Calculated properties

formula & space group & case & expt. & functional & theoretical band-gap energy [eV] \\
\hline
yttrium oxide (YO2) & #71 & on the lattice of LaO2 & - & PBEsol & 3.0 \\
TaCu2Ga3 intermetallic & #123 & - & - & HSE06 & 0.0 \\
Co4Pt intermetallic & #71 & - & - & GAM & 0.0 \\
Sc4S & R-3m & at 1 GPa & - & HISS & 0.0 \\
stannite Cu2CdGeSe4 & I-42m & +0.8% uniaxial strain along [100] & unstrained Cu2CdGeSe4 (α, stannite type, I-42m): band gap 1.2 eV & AM05 & 0.0 \\
iridium silicide (Ir2Si) & #189 & - & - & optB86b-vdW & 0.0 \\
TaVSn intermetallic & #74 & on the lattice of TaVAl & - & HSE06 & 0.0 \\
aluminum tantalum oxide (AlTaO4) & #216 & - & - & HSE06 & 6.5 \\
VSi2I6 & C2/m & - & - & LC-ωPBE & 5.8 \\
calcium oxide (CaO2) & #63 & - & - & r²SCAN0 & 5.6 \\
ordered Fr2Se0.5S2.5 & #8 & - & - & PBEsol & 1.2 \\
RhIn2 & Fm-3m & on the lattice of AuIn2 & - & rSCAN & 0.0 \\
Nb4Co3Ir intermetallic & #139 & -4.5% uniaxial strain along [110] & - & PBEsol & 0.0 \\
cubic KTaO3 & - & +1.5% uniaxial strain along [110], other dimensions held & KTaO3 (Pm-3m): band gap 3.5 eV (n-type) & ωB97X & 8.4 \\
VAl & Cmmm & - & - & r²SCAN & 0.0 \\
LaAgOSe & P4/nmm & - & - & HSE06 & 2.2 \\
hafnium sulfide (HfS2) & #166 & +1% uniaxial strain along [0001], other dimensions held & unstrained HfS2 (phase not stated): band gap 2.0 eV (bulk) & HSE06+D3 & 1.9 \\
ZrMo2CN2 & #107 & on the lattice of ZrNb2CN2 & - & PBEsol & 0.0 \\
osmium aluminum silicide (Os6AlSi) & #123 & on the lattice of Ni6AlSi & - & optB88-vdW & 0.0 \\
vanadium sulfide (V2S5) & #15 & - & - & r²SCAN & 0.3 \\
W5Mo4 intermetallic & #139 & at 5 GPa & - & HSE06 & 0.0 \\
Ag2PbCl4 & C2/m & - & - & DD-RSH-CAM & 5.2 \\
BeHg3Se2Te2 & #25 & - & - & HSE12s & 0.3 \\
RbBrF2 & #194 & -2% biaxial strain in the (0001) plane & - & LDA & 2.6 \\
SbBN2 & P-4m2 & on the lattice of AlBN2 & - & optB88-vdW & 0.0 \\
lead cadmium tin selenide (Pb4CdSnSe6) & #164 & - & - & B1WC & 0.8 \\
BaScGeF & #129 & +2% biaxial strain in the (110) plane, other dimensions held & - & r²SCAN & 0.9 \\
PtAsS & #31 & - & - & HSE03+SOC & 0.0 \\
TeAsCl & #156 & - & - & LDA & 1.0 \\
HfLi intermetallic & #129 & - & - & HSE06 & 0.0 \\
SrCu3Si2 & P6/mmm & on the lattice of SrPt3Si2 & - & revTPSS & 0.0 \\
Cs2SrZn2Se3S & #8 & - & - & evGW0@PBEsol & 3.2 \\